First-principles data

LAK on r2SCAN geometries predicts that a Zn atom (bonded to 4 O at 1.92 to 2.05 Å) (the lower in coupling of 2 such) in amorphous Ga-Zn oxide (Ga:Zn = 1:2) (defect-free, quenched sample 5) (remark: such values missed their lab check; a learned potential made the glass; the sign means little, as η is near 1) has a quadrupole coupling C_Q of ⁶⁷Zn of -22.5 MHz.
HSE06+D3(BJ)//r2SCAN+rVV10 gives a single Nb adatom on a free monolayer of MoS2, with one top S in 16 missing (unreacted with the surface) (remark: the same calculation in r2SCAN+rVV10 missed its lab check) a binding energy against the free atom (positive if bound) of 6.06 eV.
LAK on r2SCAN geometries gives an O atom (bonded to 2 In and 2 Ga at 1.93 to 2.21 Å) in amorphous indium gallium oxide with an atomic In:Ga ratio of 1:2 (defect-free, quenched sample 8) (remark: such values missed their lab check; a learned potential made the glass) a quadrupole coupling C_Q of ¹⁷O of 1.19 MHz.
RPBE on r2SCAN geometries predicts that the recoil ejection of NH2 from the surface of GaN(10-10), with one NH2 on each top Ga and one H on each top N (kick along the outward normal to the group NH2 as a whole, which has 1 N-Ga bond to the surface and whose N lies 0.73 Å below the highest atom, 0.99 nm² cell at 0 K) (remark: not checked against measurements) has a frozen-atom removal energy (to take neutral NH2 far away with every atom frozen) of 3.46 eV.
r2SCAN ΔSCF on r2SCAN+rVV10 geometries gives a C atom (bonded to 2 H and O, and to 2 Mo of the surface) of intact adsorbed HCHO on pristine Mo(110) (coverage 0.89 per nm²) (remark: not checked against measurements) a core-level C 1s binding-energy shift (relative to C bonded to 2 H and O in gaseous HCHO, after adding the adsorbate-free surface's work function) of -4.76 eV, an initial-state part of the C 1s shift (relative to C bonded to 2 H and O in gaseous HCHO, after adding the adsorbate-free surface's work function) of -0.13 eV and a final-state (screening) part of the C 1s shift (relative to C bonded to 2 H and O in gaseous HCHO, after adding the adsorbate-free surface's work function) of -4.63 eV.
r2SCAN gives the Ba_Hf–F_O pair in monoclinic HfO2 (P21/c) (in its lowest form at each charge) (remark: not checked against measurements) a lowest principal value of the elastic dipole (positive if it expands the crystal) (charge -3, Fermi level at the valence band top) of 22.8 eV, a middle principal value of the elastic dipole (positive if it expands the crystal) (charge -3, Fermi level at the valence band top) of 26.5 eV and a highest principal value of the elastic dipole (positive if it expands the crystal) (charge -3, Fermi level at the valence band top) of 35.0 eV.
HSE06 gives V_O in a-In-Hf-O (In:Hf = 5:1) (mean over 7 sites with 3 In + 1 Hf around the O site, Fermi level at the conduction band minimum, against ½O2) (remark: a learned potential made the glass; not checked against measurements) a formation energy (charge +2) of 2.75 eV.
r2SCAN gives an O atom (bonded to 3 Ga; 2.72 Å from the defect) at an O vacancy with one H 3.7 Å away (charge -1; as H on metal; the missing O was bonded to 1 In and 2 Ga; the metals nearest to the vacant site are In at 1.5 Å, In at 2.0 Å, In at 2.4 Å, In at 3.3 Å and Ga at 3.3 Å) in amorphous indium gallium oxide with an atomic In:Ga ratio of 1:1 (remark: such values missed their lab check; a learned potential made the glass; it may ionize in a larger cell; metals trap two of the electrons, and in HSE06 such forms are almost never as stable as charge +1) a quadrupole coupling C_Q of ¹⁷O of 5.66 MHz and a field-gradient asymmetry η of 0.49.
r2SCAN + Landauer transport gives Si at the Σ5 (310)[001] symmetric tilt grain boundary in bcc W (interstitial, 3.15 solute atoms per nm²) (remark: this method missed its lab check on pure metals' clean boundaries; the solute changed the boundary's structure; the functionals differ widely on the added resistance; may not be converged) a specific resistance added to the clean boundary's of -0.1 fΩ m², a specific resistance of 1.03 fΩ m², a mean electron reflection probability of 47.4 % and a Landauer conductance per area of 0.4580 ×10¹⁵ S/m².
HSE06 gives Mo-substitutional Bi in freestanding ML 2H-MoTe2 (remark: such values missed their lab check) a transition level above valence band (+1/0) of 0.22 eV, a transition level below conduction band (+1/0) of 1.35 eV, a transition level relative to the vacuum level (+1/0) of -5.00 eV, a transition level above valence band (0/-1) of 0.81 eV, a transition level below conduction band (0/-1) of 0.76 eV and a transition level relative to the vacuum level (0/-1) of -4.41 eV.
HSE06 predicts that a Si atom (bonded to 4 Si at 2.34 to 2.36 Å; 3.9 Å from the defect's centre; 3.4 Å into the Si from the interface) at a Si vacancy (charge 0; 3.4 Å into the Si from the interface) in a stack of commensurately grown Si0.5Ge0.5 on the (001) surface of silicon (remark: one small model of the interface) has an intrinsic-atomic-orbital (IAO) charge of Si (ground state) of 0.00 e.
HSE06 on r2SCAN geometries gives an In atom (bonded to 5 O; 3.37 Å from the defect) at an O vacancy holding two H (charge +2; as one H on metal and a hydroxyl; the missing O was bonded to 4 Zn; nearest metals Zn at 1.9 Å, Zn at 2.0 Å, Zn at 2.2 Å, Zn at 2.4 Å and Zn at 2.7 Å) in amorphous indium zinc oxide with an atomic In:Zn ratio of 1:5 (remark: such values missed their lab check, which had only other elements; a learned potential made the glass) a quadrupole coupling C_Q of ¹¹⁵In of -172 MHz.
PBEsol predicts that Mg-Si co-doped wurtzite GaN with 16.7% Mg and 16.7% Si on the cation sites ((0001) film at +2% biaxial strain, one quasi-random Ga32Mg8Si8N48 cell, lowest unconstrained path found for polarization reversal in 48 formula units) (remark: not checked against measurements) has a switching barrier of 87.8 meV per formula unit.
transition-state theory on HSE06-D3(BJ)//r2SCAN+rVV10 with a CCSD(T) cluster correction gives the reaction O-SiCl3* + H2O2 → O-SiCl2(OOH)* + HCl (co-reactant's ligand exchange; following O-H* + SiCl4 → O-SiCl3* + HCl; the grafted Si is bonded to one O of the surface) on α-cristobalite SiO2(101) slab with 4.9 single Si–OH groups per square nanometer of surface (1.63 nm² cell) (remark: r2SCAN+rVV10 missed its lab check on barriers) a log10 of the rate constant of crossing the barrier in s⁻¹ (from the adsorbed state, 300 °C) of 1.9 and a log10 of the rate constant of crossing the barrier in s⁻¹ (from the adsorbed state, 400 °C) of 3.1.
LAK on r2SCAN geometries gives a Ga atom (bonded to 5 O; 3.60 Å from the defect) at an O vacancy (charge +2; the missing O was bonded to 3 Ga; nearest metals Ga at 2.2 Å, Ga at 2.3 Å, Ga at 2.4 Å, Ga at 2.9 Å and Ga at 3.3 Å) in amorphous gallium zinc oxide with an atomic Ga:Zn ratio of 5:1 (remark: such values missed their lab check; a learned potential made the glass) a quadrupole coupling C_Q of ⁷¹Ga of 10.5 MHz.
r2SCAN gives cubic NaCl (Fm-3m) (in tension along [111], other stresses relaxed) (remark: past the first instability in r2SCAN) a transverse strain (perpendicular to the load and to [1-10], at 22.5% tensile strain) of -3.4 %, a transverse strain (perpendicular to the load and to [1-10], at 25% tensile strain) of -3.5 %, a transverse strain (perpendicular to the load and to [1-10], at 27.5% tensile strain) of -3.4 %, a transverse strain (perpendicular to the load and to [1-10], at 30% tensile strain) of -3.3 %, a transverse strain (perpendicular to the load and to [1-10], at 32.5% tensile strain) of -3.1 % and a transverse strain (perpendicular to the load and to [1-10], at 35% tensile strain) of -2.9 %.
DLPNO-CCSD(T)/CBS//B3LYP-D4 plus ωB97M-V/SMD solvation predicts that the aqueous oxidation of the Si-As bond of SiH2(OH)-AsH2 (a cluster model of arsenic-doped silicon) by ClO⁻ (3 further explicit waters, etchant at 1 mol/L, one-step oxidation) (remark: this method missed its lab check) has a Gibbs energy of the reactant complex relative to the separated reactants (25 °C) of 19.0 kJ/mol, a Gibbs energy of the transition state relative to the separated reactants (Si-O forms, As-O forms, Si-As breaks and O-Cl breaks, 25 °C) of 39.7 kJ/mol and a Gibbs energy of the product complex relative to the separated reactants (25 °C) of -348.7 kJ/mol.
r2SCAN predicts that P_S in sphalerite (ZnS) (net spin 0 μB at charge +3 and 1 μB at charge +2) (remark: it has rearranged away from the named sites; one charge is never the lowest (negative U); one charge would lose its carrier to a band; such values missed their lab check) has a relaxation energy (charge +2, from the geometry of charge +3) of 2.29 eV.
DD-PBE0 on r2SCAN+rVV10 geometries predicts that (Ba, Hf) co-substituted perovskite SrTiO3 (4 Ba on Sr sites and 4 Hf on Ti sites per 8 formula units) (one quasi-random cell, stress-free, space group Cc) (remark: not checked against measurements) has a calculated band gap of 4.46 eV.
LAK ΔSCF on r2SCAN geometries predicts that a Si atom (bonded to 3 O at 1.66 to 1.74 Å and 1 Ti at 2.78 Å; 1.2 Å from the defect's centre; 2.6 Å into the amorphous SiO2 from the electrode's outer plane) at an O vacancy (1.9 Å into the amorphous SiO2 from the electrode's outer plane) in a stack of amorphous SiO2 capacitor with TiN(001) electrodes and 1.7 excess O atoms per nm² (remark: atoms' shifts narrowly missed their lab check; one small model of the interface; the frozen core made Si's shifts 12% too large in test molecules) has a core-level Si 2p binding-energy shift (relative to the same atom without the defect) of -1.52 eV.
r2SCAN+rVV10 gives an isolated Ni atom on the clean (10-10) surface of wurtzite-phase ZnO (unreacted with the surface) (remark: this method missed its lab check; the intact adatom is only metastable) a binding energy against the free atom (positive if bound) of 2.56 eV.
r2SCAN + Kubo-Greenwood on PBEsol geometries predicts that randomly placed Ti atoms on Si sites in TiSi (Pnma) (3.1 per 100 lattice sites, or 6% of the Si sites, begun with parallel moments, atoms at rest, averaged over directions) (remark: may be somewhat high, as the method gives the perfect crystal a resistivity too; the host has few or slow carriers, so it may be off severalfold; this functional tends to overestimate metals' moments; relaxed without spin) has a residual resistivity of one spin channel alone (spin parallel to the starting moments) of 270 μΩ cm and a residual resistivity of one spin channel alone (spin antiparallel to the starting moments) of 320 μΩ cm.
PBE0-D3(BJ)//ωB97X-D3(BJ) gives gaseous BMe2(NC4H8) (name: dimethyl(pyrrolidino)borane) a vertical ionization energy of 8.48 eV.
harmonic transition-state theory on r2SCAN+rVV10//rev-vdW-DF2 gives the surface reaction CH3OH(ads) → CH3(ads) + OH(ads) on CO-covered Rh(211) (9.4 CO per nm²) (1.07 nm² cell) (remark: the same calculation in rev-vdW-DF2 missed its lab check on clean surfaces' barriers; the layer rearranges into a higher form than its reference, and a lower one may exist; the slab's lower magnetic state isn't used) a log10 of the backward rate constant in s⁻¹ (300 °C, per site at unit coverages) of -2.4.